First-principles data

Formula & Case & Method & Remark & Arrhenius activation energy for product desorption into the gas phase at 250 °C [eV] & log10 of the rate coefficient for desorption of the gaseous product in s⁻¹ at 250 °C \\
\hline
amorphous SiO2 with 4.1 OH/nm² & reaction O-H* + Hf(OiPr)4 → O-Hf(OiPr)3* + iPrOH (Hf(OiPr)4 = tetraisopropoxohafnium) at a full inhibitor layer of (dimethylamino)trimethylsilane (bound by SiMe3(NMe2) + H* → SiC3H9* + C2H7N; 2.8 per nm²), less one molecule per cell,, 1.45 nm² surface unit cell, gas-phase pressure of 10 Pa & transition-state theory on ωB97M-V//r²SCAN+rVV10 & not checked against measurements; one patch of a glass that a learned potential made; the slab has a lower form; with estimated vibrations & 1.02 & 7.8 \\